CrTiMoO6 [#113], (110) surface plane; r²SCAN+U; adsorption energy of O: 0.35 eV